First-principles data

r²SCAN gives a Zn atom (bonded to 4 O; 3.59 Å from the defect) at an O vacancy holding two H (charge +2; as one H on metal and a hydroxyl; the missing O was bonded to 2 In and 1 Ga; nearest metals Ga at 1.8 Å, In at 2.4 Å, Zn at 2.9 Å, In at 3.0 Å and In at 3.7 Å) in a-InGaZnO4 obtained at a quenching rate of 270 K ps⁻¹ (remark: not checked against measurements; a learned potential made the glass; without the cell's charged background, about 0.2 eV higher per unit of positive charge; with the core hole its sign may differ) an initial-state chemical shift of the Zn 1s binding energy from its mean in the defect-free film of -0.32 eV and a Zn 1s binding energy shift in the initial-state approximation, relative to the same atom without the defect of -0.13 eV.